compound, space group, system, theory, result, observed
rhombohedral antimony arsenide, R3m, strained +3% in shear between [11-20] and [0001], DFT-PBEsol, lowest Γ-point phonon frequency excluding acoustic modes (imaginary reported as negative) 107.8 cm-1, -
In5Al2P2As5, R3m, -, MACE-MPA-0 (machine-learned potential), lowest Γ-point phonon frequency excluding acoustic modes (imaginary reported as negative) 25.90 cm-1, -
monoclinic ordered In0.75Ga0.25Se, Cm, -, PBE+D3(BJ), lowest Γ-point phonon frequency excluding acoustic modes (imaginary reported as negative) 40.81 cm-1, -
ordered Sn0.5Ge0.5Se, -, atomically thin sheet, DFT-PBEsol, lowest Γ-point phonon frequency excluding acoustic modes (imaginary reported as negative) 58.52 cm-1, -
rhombohedral InAlO3, R3m, uniaxial strain ε = +1.6% along [0001], DFT-PBE, lowest Γ-point phonon frequency excluding acoustic modes (imaginary reported as negative) 173.5 cm-1, -
rock-salt BaS, Fm-3m, -2% uniaxial strain along [001], DFT-PBE, lowest Γ-point phonon frequency excluding acoustic modes (imaginary reported as negative) 130.5 cm-1; average electronic part of the relative permittivity 4.841, "unstrained BaS (rock-salt, Fm-3m): electronic permittivity = 4.5"
tetragonal AgAu2N, P4/mmm, under biaxial strain of +1% in the (001) plane, SCAN, lowest Γ-point phonon frequency excluding acoustic modes (imaginary reported as negative) -34.80 cm-1, -
rhombohedral ordered Mg0.4Cd0.4Hg0.2Se, R3m, -, PET-MAD-S 1.6 (machine-learned potential), lowest Γ-point phonon frequency excluding acoustic modes (imaginary reported as negative) 21.51 cm-1, -
AlB2-type VB2, P6/mmm, -0.8% uniaxial strain along [1-100], PET-OMat-S (machine-learned potential), lowest Γ-point phonon frequency excluding acoustic modes (imaginary reported as negative) 454.1 cm-1, -
wurtzite GaP, P63mc, -, DFT-PBEsol, lowest Γ-point phonon frequency excluding acoustic modes (imaginary reported as negative) 73.41 cm-1, -
RuFe4, Fmmm, -, MACE-MPA-0 (machine-learned potential), lowest Γ-point phonon frequency excluding acoustic modes (imaginary reported as negative) -26.60 cm-1, -
tetragonal ordered Hf0.5Zr0.5C, P4/mmm, "-3.6% uniaxial deformation along [001], cell otherwise fixed", PET-MAD-S 1.6 (machine-learned potential), lowest Γ-point phonon frequency excluding acoustic modes (imaginary reported as negative) 175.9 cm-1, -